DFT (PBEsol) run on Y2HfGa2(100) slab (P4/mbm), t_film = 18.2 Å finished: electronic DOS in a window of about ±0.2 eV centered on the Fermi energy = 1.060 states/eV per atom
DFT (PBEsol) run on TeSe (P212121), (010) surface, 13.1 Å film (remark: doubtful) finished: electronic DOS in a window of about ±0.2 eV centered on the Fermi energy = 0.292 states/eV per atom
HISS run on Co2NiGa3 (P4/mmm), (110) surface, 7.9 Å film finished: electronic DOS in a window of about ±0.2 eV centered on the Fermi energy = 0.178 states/eV per atom, spin polarization near the Fermi level = 28.77 %, maximum spin magnetic moment on a single atom = 1.889 μ_B
DFT (PBEsol) run on Y2Ni2Sn (P4/mbm), (100) surface, 10.9 Å film finished: electronic DOS in a window of about ±0.2 eV centered on the Fermi energy = 0.558 states/eV per atom
DFT (r2SCAN) run on RhCo2Ni2Al5 (P4/mmm) finished: electronic DOS in a window of about ±0.2 eV centered on the Fermi energy = 0.299 states/eV per atom, spin polarization near the Fermi level = 15.02 %, maximum spin magnetic moment on a single atom = 0.718 μ_B
DFT (r2SCAN) run on TiWCu (P4/nmm) finished: electronic DOS in a window of about ±0.2 eV centered on the Fermi energy = 0.480 states/eV per atom
DFT (r2SCAN) run on BaCo2Ge2(100) slab (I4/mmm), t_film = 9.9 Å finished: electronic DOS in a window of about ±0.2 eV centered on the Fermi energy = 0.723 states/eV per atom
DFT (PBEsol) run on AuCrTe2(11-20) slab (R-3m), t_film = 3.9 Å finished: electronic DOS in a window of about ±0.2 eV centered on the Fermi energy = 0.398 states/eV per atom, spin polarization near the Fermi level = 100 %, maximum spin magnetic moment on a single atom = 3.098 μ_B
HISS run on YCu4Zn2(101) slab (I4/mmm), t_film = 11.6 Å finished: electronic DOS in a window of about ±0.2 eV centered on the Fermi energy = 0.397 states/eV per atom
DFT (r2SCAN) run on NbW4Mo(100) slab (C2/m), t_film = 3.9 Å finished: electronic DOS in a window of about ±0.2 eV centered on the Fermi energy = 0.877 states/eV per atom
DFT (PBEsol) run on Ti2In5(100) slab (P4/mbm), t_film = 9.9 Å finished: electronic DOS in a window of about ±0.2 eV centered on the Fermi energy = 0.972 states/eV per atom
DFT (r2SCAN) run on MgScRhPt(110) slab (F-43m), t_film = 6.7 Å finished: electronic DOS in a window of about ±0.2 eV centered on the Fermi energy = 0.429 states/eV per atom
HSE12s run on LaAu2(110) slab (Imma), t_film = 9.8 Å finished: electronic DOS in a window of about ±0.2 eV centered on the Fermi energy = 0.579 states/eV per atom
DFT (r2SCAN) run on SrMgAgSn2 (I-4m2) finished: electronic DOS in a window of about ±0.2 eV centered on the Fermi energy = 0.214 states/eV per atom
DFT-LDA run on BaPdSiGe2(100) slab (I4mm), t_film = 4.5 Å finished: electronic DOS in a window of about ±0.2 eV centered on the Fermi energy = 0.653 states/eV per atom
DFT (PBEsol) run on Hf4TiN4 (I4/m) finished: electronic DOS in a window of about ±0.2 eV centered on the Fermi energy = 0.462 states/eV per atom, Hill-averaged shear modulus G_H = 135.1 GPa, E_VRH = 341.4 GPa, elastic stiffness constant C11 = 419.5 GPa, elastic stiffness constant C12 = 144.9 GPa, elastic stiffness constant C13 = 141.0 GPa
DFT (PBEsol) run on Ir2B3(10-10) slab (P63/mmc), t_film = 10.7 Å finished: electronic DOS in a window of about ±0.2 eV centered on the Fermi energy = 0.253 states/eV per atom
TM run on TiAlN2 (R-3m) finished: electronic DOS in a window of about ±0.2 eV centered on the Fermi energy = 0.328 states/eV per atom, average electron speed at the Fermi level = 4.998 10⁵ m/s
MS-PBEl run on Hf2WSi2(100) slab (P4/mbm), t_film = 16.5 Å finished: electronic DOS in a window of about ±0.2 eV centered on the Fermi energy = 0.571 states/eV per atom
DFT (PBEsol) run on ordered Hf0.5Zr0.5Si(110) slab (P4/mmm), t_film = 10.6 Å (remark: doubtful) finished: electronic DOS in a window of about ±0.2 eV centered on the Fermi energy = 0.247 states/eV per atom
r²SCAN+rVV10 run on MgZrNi2(010) slab (Amm2), t_film = 8.4 Å finished: electronic DOS in a window of about ±0.2 eV centered on the Fermi energy = 0.756 states/eV per atom
DFT-LDA run on palladium(II) sulfide (PdS) (P63/mmc), (11-20) facet, t_film = 7.2 Å finished: electronic DOS in a window of about ±0.2 eV centered on the Fermi energy = 0.556 states/eV per atom
DFT (r2SCAN) run on Sr7Ca3 (P-1), (001) surface, 10.2 Å film finished: electronic DOS in a window of about ±0.2 eV centered on the Fermi energy = 1.275 states/eV per atom
DFT (r2SCAN) run on Sn2SSe2Te(110) slab (Imm2), t_film = 16.3 Å finished: electronic DOS in a window of about ±0.2 eV centered on the Fermi energy = 0.213 states/eV per atom
optB86b-vdW run on Nb3In (P4/mmm), (110) surface, 12.0 Å film finished: electronic DOS in a window of about ±0.2 eV centered on the Fermi energy = 0.899 states/eV per atom
vdW-DF3-opt2 run on Sr2CuO2ClBr (I4mm) finished: electronic DOS in a window of about ±0.2 eV centered on the Fermi energy = 0.121 states/eV per atom
LDA+SOC run on SrMnPdAs2 (I-4m2) finished: electronic DOS in a window of about ±0.2 eV centered on the Fermi energy = 0.556 states/eV per atom, maximum spin magnetic moment on a single atom = 3.040 μ_B, magnitude of the largest atomic orbital magnetic moment = 0.026 μ_B
hybrid DFT (HSE06) run on Sc2Zr3N4(10-10) slab (P-3m1), t_film = 8.3 Å finished: electronic DOS in a window of about ±0.2 eV centered on the Fermi energy = 0.318 states/eV per atom
r²SCAN+rVV10 run on Cs2TlMnCl6(110) slab (Fm-3m), t_film = 11.2 Å finished: electronic DOS in a window of about ±0.2 eV centered on the Fermi energy = 0.157 states/eV per atom, spin polarization near the Fermi level = 100 %, maximum spin magnetic moment on a single atom = 4.363 μ_B
r²SCAN+SOC run on Hf2NbAl (Cmcm) finished: electronic DOS in a window of about ±0.2 eV centered on the Fermi energy = 0.756 states/eV per atom
DFT (PBEsol) run on Zr2AlN (R-3m) finished: electronic DOS in a window of about ±0.2 eV centered on the Fermi energy = 0.376 states/eV per atom, average electron speed at the Fermi level = 4.389 10⁵ m/s
vdW-DF3-opt1 run on Hf2Ti2BiSb(100) slab (I4mm), t_film = 7.9 Å finished: electronic DOS in a window of about ±0.2 eV centered on the Fermi energy = 1.263 states/eV per atom